Calculated properties

silicon-I, zinc substitutional neighboring a zinc substitutional, spin-1 center with charge 0, near-D3d configuration by r²SCAN on HSE06 geometries (remark: the ground state is unsure; probably depends on the cell's size) => net spin magnetization summed over all Si sites 1.80 electrons, net spin magnetization summed over all Zn sites 0.20 electrons